{"formula": "Co7Y2", "sg": "No. 166", "case": "(0001) slab", "xc": "RPBE", "adsorption energy of H by RPBE [eV]": -0.55, "adsorption energy of N by RPBE [eV]": -1.05, "adsorption energy of H less that of N by RPBE [eV]": 0.50}